First-principles data

At the r2SCAN+D3(BJ) level, a freestanding sheet of SiP (silicon monophosphide) in R-3m (N = 3 layers) shows an electron affinity of 4.2 eV.

At the r2SCAN+rVV10 level, a neutral O vacancy (Vac_O) (site 3 of 4) in Cs2V5O13 in I4mm (vs. pure elements, 40 atoms/cell) (remark: doubtful: it includes the strain energy of another functional's geometry) shows a formation energy of 4.2 eV.

At the r2SCAN-L level, BaZn2Si2 in I4/mmm shows a density of states within about 0.4 eV of the Fermi level of 0.180 states/eV per atom.

At the r2SCAN meta-GGA level, the (010) surface of Y2PtGa2 in C2/m (6.4 Å film) shows a computed band gap of 0.0 eV.

According to HSE06 hybrid DFT, Te substituting for Sb (Te_Sb) (next to 3 Al and 1 Ga) in ordered Ga0.25Al0.75Sb in Pmm2 (1 of 16 replaced) (remark: doubtful: the k-mesh, or the interpolation on it, may be too coarse) has a computed widest gap near the Fermi level of 1.332 eV.

At the r2SCAN meta-GGA level, the (100) surface of Sc2SbSe in Pnma (6.8 Å film) shows a density of states within about 0.2 eV of the Fermi level of 0.728 states/eV per atom.

According to r2SCAN+SOC, the (0001) surface plane of Pt3Te8 in R-3 (slab thickness = 10.8 Å) has a density of states within about 0.2 eV of the Fermi level of 0.410 states/eV per atom.

According to DFT (PBEsol), Sc2PdAu in P4/mmm has a lowest optical phonon at the zone centre (negative if imaginary) of 72.43 cm⁻¹.

In experiments on Fe5Ge3 (B8_2, P63/mmc), the saturation moment per atom is 1 μB (0 K). According to LDA (VWN), Fe5Ge3 in Im-3m has a net magnetic moment of 0.5 μB per atom.

According to HSE06 hybrid DFT, Zr substituting for Ta (Zr_Ta) in HfTa2Nb2C5 in R-3m (1 of 8 replaced) has a density of states within about 0.4 eV of the Fermi level of 0.237 states/eV per atom.

According to DFT (PBEsol), Cs4HF2Br in Pmmm (remark: doubtful: the cell and its end members may not have kept one structure) has an energy of mixing from Cs4H3Br and Cs4F3Br in the Pmmm structure of 17.55 meV/atom.

According to BEEF-vdW, Rh substituting for In in TlSe-type InGaTe2 in I4/mcm (1 in 8) has a net spin moment of the cell of 0.009 μB and a largest spin moment on one atom of 0.002 μB.

At the HSE06 hybrid DFT level, the (010) surface of PbTe2 in Pnnm (11.8 Å film) shows an electron affinity of 4.0 eV.

At the DFT (PBEsol) level, a freestanding sheet of Pt3S2Se4 shows an ionization potential of 5.8 eV.

At the SevenNet-l3i5 (machine-learned potential) level, neutral Au on the Zn site (Au_Zn) in PdAu2Zn2 in R-3m (vs. pure elements, 35 atoms/cell) shows a formation energy of 0.6 eV.

At the r2SCAN meta-GGA level, the (010) surface of FeRhS4 in P21/c (11.0 Å film) shows a net magnetic moment of 0.2 μB per atom.

At the HSE06 hybrid DFT level, a neutral Al vacancy (V_Al) (next to 9 Al and 3 Cu) in MoCuAl10 in P-1 (supercell size: 36 atoms) shows a density of states within about 0.4 eV of the Fermi level of 0.394 states/eV per atom.

At the HSE06 hybrid DFT level, Ag substituting for Cd (Ag_Cd) (site 2 of 2) in ordered Cd0.25Zn0.75O in Pm (1 of 4 replaced) shows a computed gap between filled and empty levels of 0.693 eV, a net spin moment of the cell of 1 μB and a largest spin moment on one atom of 0.354 μB.

According to r2SCAN meta-GGA, Mn2Co4ZnIn in P4/mmm (remark: doubtful) has an orbital moment of the most magnetic element of 0.009 μB and an energy of mixing from MnCo2Zn and MnCo2In in the Fm-3m structure of 8.238 meV/atom.

At the DFT (PBEsol) level, RhCo2 in P4/nmm shows a bulk modulus of 246 GPa.

At the DFT-LDA level, ZrTi3Se8 in P-3m1 (remark: doubtful: it includes the strain energy of another functional's geometry) shows a formation energy of -1.2 eV per atom.

According to r2SCAN meta-GGA, a neutral Al vacancy (V_Al) in Co2AlGe in P4/mmm (vs. pure elements, 32 atoms/cell) has a formation energy of 1.7 eV.

According to r2SCAN+SOC, Pt2Si3 in P63/mmc has a density of states within about 0.4 eV of the Fermi level of 0.256 states/eV per atom.

At the HSE06 hybrid DFT level, Zr3GaSe in Cmcm shows a density of states within about 0.4 eV of the Fermi level of 0.472 states/eV per atom.

At the DFT (PBEsol) level, a neutral S vacancy (V_S) in Al2S3 (dialuminum trisulfide) in R-3 (Al-rich case, periodic cell with 70 atoms) shows a formation energy of 2.0 eV.

At the HSE06 hybrid DFT level, the (1 0 0) surface plane of BaCu2Si in Pmmn (slab thickness = 6.2 Å) shows a computed band gap of 0.0 eV.

At the DFT (PBEsol) level, the (110) surface of LaScAl2 in P4/mmm (7.5 Å film) shows a density of states within about 0.2 eV of the Fermi level of 1.140 states/eV per atom.

At the r2SCAN meta-GGA level, the (1 0 0) surface plane of TiFe2Co5 in I4/mmm (slab thickness = 3.9 Å) (remark: doubtful) shows a work function of 4.6 eV.

According to r2SCAN meta-GGA, Pt2CoNi3Cu6 in Cm has a net magnetic moment of 0.3 μB per atom.

At the HSE06 hybrid DFT level, the (1 0 0) surface plane of Pb2HfRuO6 in I4/m (slab thickness = 11.3 Å) (remark: doubtful: the cell may not be fully relaxed) shows an electron affinity of 4.2 eV.

According to BLYP, Zr substituting for Sc (Zr_Sc) (next to 3 Ge, 10 Sc and 2 Te) in Sc10Ge3Te3 in P-62m (1 of 20 replaced) has a density of states within about 0.4 eV of the Fermi level of 0.819 states/eV per atom.

According to DFT (PBEsol), a (110) film of CaNbRh2 (about 9 Å thick (on the ordered crystal's own axes)) has a density of states within about 0.2 eV of the Fermi level of 0.825 states/eV per atom.